First-principles data

Calculations on Nb4CN3 (space group Cmmm) (shear strain of +4.5% between the [001] and [100] directions) with PBE yield a theoretical band gap of 0.00 eV.
Calculations on ordered Ge0.5Si0.5O2 (space group Pc) (uniaxial [010] strain of +1.5%, laterally clamped) with PBEsol yield a theoretical band gap of 4.15 eV.
With WC, we obtain for Ga2PAs (space group P3m1) a theoretical band gap of 0.81 eV. When GaP0.5As0.5 (alloy, F-43m) is measured, the band gap is 2.05 eV.
With rev-vdW-DF2, we obtain for alpha-BeCl2 (uniaxial [001] strain of +3%) a theoretical band gap of 6.27 eV.